According to DFT (PBE), W3Mo2 in Fmmm (-2% biaxial strain in the (001) plane) has a density of states within about 0.2 eV of the Fermi level of 0.511 states/eV per atom, an energy relative to the unstrained cell of 21.69 meV/atom and a mean in-plane stress, positive in tension of -11.22 GPa.

At the DFT (PBE) level, niobium phosphide in P-6m2 shows a density of states within about 0.2 eV of the Fermi level of 0.269 states/eV per atom, a shear modulus (Hill average) of 113.7 GPa, a Young's modulus (Hill average) of 283.3 GPa, an energy relative to the I41md structure of 7.82 meV/atom, a Poisson's ratio (Hill average) of 0.246 and a longitudinal speed of sound in a polycrystal of 7.249 km/s.